Simulation summary

With CCSD(T)//PBE0-D3(BJ), we obtain for the gas-phase reaction SiCl3(OAc) → SiCl3 + OAc (remark: not checked against measurements; the program warned about an electronic state) a bond dissociation enthalpy (BDE) at 298 K of 491.9 kJ/mol.

With CCSD(T)//PBE0-D3(BJ), we obtain for the gas-phase reaction NiCl2(NH2Me) → NiCl2 + MeNH2 (remark: the program warned about an electronic state) a bond dissociation enthalpy (BDE) at 298 K of 137.7 kJ/mol.

With CCSD(T)//PBE0-D3(BJ), we obtain for the gas-phase reaction Co(OAc)2 → Co(OAc) + OAc (remark: not checked against measurements; the program warned about an electronic state) a bond dissociation enthalpy (BDE) at 298 K of 517.6 kJ/mol.